{"formula": "gadolinium disilicate", "sg": "C2/m", "case": "+1.5% (100) biaxial strain", "xc": "GGA-PBEsol", "magnetic moment [μB/atom]": 1.27}
{"formula": "Ba2CuZnO4", "sg": "P4/mmm", "xc": "r²SCAN", "cell parameter a [Å]": 3.877, "unit cell dimension c [Å]": 9.302, "crystallographic density Dx [g/cm^3]": 5.552, "⟨dNN⟩ [Å]": 2.060}
{"formula": "YCN2F", "sg": "Cmcm", "xc": "r²SCAN", "electron effective mass m* [m_0]": 0.58}
{"formula": "Ag2CdGeSe4", "sg": "I-4", "xc": "rev-vdW-DF2", "remark": "doubtful: it includes the strain energy of another functional's geometry", "ΔHf [eV/atom]": -0.25}
{"formula": "MgPb2Sn2Se5", "sg": "R3m", "case": "in the unit cell of MgCd2Sn2Se5", "xc": "GGA-PBEsol", "lowest zone-center optical phonon frequency (negative if imaginary) [cm-1]": 46.78}
{"formula": "Ti3Mn", "sg": "Immm", "xc": "r²SCAN", "longest center-to-vertex distance in the Ti coordination polyhedron [Å]": 3.047}
{"formula": "calcium indium oxide", "sg": "P21/m", "xc": "r2SCAN+D3(BJ)", "εs": 13.4}
{"formula": "K2TeBr4I2", "sg": "I4/m", "xc": "PET-MAD-S 1.6 (machine-learned potential)", "G_Hill [GPa]": 5.31, "polycrystalline Young's modulus (Hill) [GPa]": 13.87, "elastic constant C11 [GPa]": 17.93, "elastic constant C12 [GPa]": 5.71, "elastic constant C13 [GPa]": 9.47, "elastic constant C33 [GPa]": 24.68}